r2SCAN gives Zr2Mn3Ga (R-3m) (at 5 GPa) an atomic volume of 14 Å³/atom. HSE06 predicts that Fe2Ni9Sn (#123) has a calculated E_gap of 0.0 eV. HSE06 gives Zn5HgSe3Te3 (P3m1) (on the lattice of Cd5HgSe3Te3) a calculated minimum direct energy gap of 0.681 eV. WC gives Ta2Zn (#69) (-1% uniaxial strain along [010]) a reflectance at 589 nm of 54.12 %, an optical constant n at 589 nm of 3.055, an extinction coefficient at 589 nm of 3.193, an optical constant n at 193 nm of 1.397 and an extinction coefficient at 193 nm of 2.580. PBEsol gives Zr2Ir2Al3Ga (#8) (+3% biaxial strain in the (010) plane) an atomic volume of 17 Å³/atom. r2SCAN gives Ca2Ir2Al (#71) (-0.75% uniaxial strain along [001]) a density of states N(E) averaged over approximately EF ± 0.2 eV of 0.378 states/eV per atom, an energy relative to the unstrained structure of 0.451 meV/atom and a uniaxial normal stress (compression negative) of -0.867 GPa. r2SCAN predicts that Na2Zn2BiAs (P-4m2) has an atomic volume of 24 Å³/atom. PBEsol+D3 gives Zn4Cd6SeSTe8 (#1) (+1% biaxial strain in the (001) plane, other dimensions held) a calculated E_gap of 0.7 eV. PBEsol predicts that NdPd2Sn2 (#139) (-1% uniaxial strain along [100]) (remark: doubtful) has a density of states N(E) averaged over approximately EF ± 0.2 eV of 2.078 states/eV per atom and a spin polarization near the Fermi level of 68.15 %. HSE06 predicts that Ta6NbWC4N4 (#42) has a density of states N(E) averaged over approximately EF ± 0.4 eV of 0.348 states/eV per atom. WC predicts that Fe3Pd3Pt2 (#47) has a magnetic moment per atom of 1.4 μ_B/atom. PET-MAD-S 1.6 (machine-learned potential) predicts that Sc2S2Se (#71) has an E_form of -2.1 eV atom⁻¹. LDA predicts that CoPtPdCu (#216) has a density of states N(E) averaged over approximately EF ± 0.2 eV of 1.588 states/eV per atom, a mean Fermi velocity ⟨vF⟩ of 1.668 10⁵ m/s, a spin polarization near the Fermi level of -85.25 % and a largest single-site spin moment (m_max) of 1.959 μ_B. r2SCAN+D3(BJ) predicts that 1T-PtSe2 (#164) (+1.5% biaxial strain in the (0001) plane) has a density of states N(E) averaged over approximately EF ± 0.2 eV of 0.215 states/eV per atom, a mean Fermi velocity ⟨vF⟩ of 3.836 10⁵ m/s, an energy relative to the unstrained structure of 4.984 meV/atom and a direction-averaged in-plane stress σip (positive for tension) of 2.541 GPa. vdW-DF2 gives ZrW2S8 (#164) (remark: doubtful) a harmonic average of the effective mass of holes over crystal directions of 0.951 m_0. HSE06 predicts that MnCl2 (#125) (remark: doubtful) has a harmonic average of the effective mass of holes over crystal directions of 2.006 m_0. rSCAN predicts that γ-ZrH (+0.8% biaxial strain in the (001) plane) (remark: doubtful) has a density of states N(E) averaged over approximately EF ± 0.2 eV of 0.444 states/eV per atom and a mean Fermi velocity ⟨vF⟩ of 3.462 10⁵ m/s. PBEsol predicts that Ir6Cu3AlIn2 (C2/m) (remark: without LO-TO splitting) has a top zone-centre optical mode of 340 cm-1. optPBE-vdW predicts that Sr4Ru2CoNiSi4 (P1) (remark: doubtful: it includes the strain energy of another functional's geometry) has a relative energy vs. I-42m ordering of 3.356 meV/atom. MS0 gives TiTaO4 (#14) a largest single-site spin moment (m_max) of 0.835 μ_B. HSE06 predicts that KO2I (#15) has a calculated E_gap of 2.6 eV. PBEsol gives Ti3Ag3Au (#65) a density of states N(E) averaged over approximately EF ± 0.4 eV of 0.635 states/eV per atom, a spin polarization near the Fermi level of 7.87 %, a largest single-site spin moment (m_max) of 0.478 μ_B and a configurational energy relative to the ordered Cmcm structure containing 56% unlike pairs of -4.196 meV/atom. HSE06 predicts that CaMgTi4O10 (#38) has a calculated minimum direct energy gap of 4.699 eV and a harmonic average of the effective mass of holes over crystal directions of 2.110 m_0. HSE06+D3(BJ) gives Ti3STe5 (#156) a density of states N(E) averaged over approximately EF ± 0.2 eV of 0.231 states/eV per atom.